Calculations on a C atom (in C5H15N2Si; bonded to 3 H and N; C-N 1.45 Å; one of 2 alike) of reacted SiMe2(NMe2)2 (split into C5H15N2Si (on Mo) and CH3 (on Mo)) on bare Mo(110) (coverage 0.89 per nm²) with RPBE ΔSCF on r²SCAN+rVV10 geometries (remark: its lab check passed, but had no case like this; other products may be lower) yield a BE(C 1s) relative to the Fermi edge with single-line experimental calibration of 285.47 eV.